Calculated properties

| compound | symmetry | method | result |
|---|---|---|---|
| CsRbV2F8 | P4/nmm | PBE+U | lattice parameter a 7.940 Å; c lattice constant 6.613 Å |
| tetragonal In₂GeTe₄ | I4̄m2 | PET-MAD-S 1.6 (machine-learned potential) | wavenumber of the lowest-lying optical phonon at the Brillouin zone centre (negative if imaginary) -104.8 cm-1 |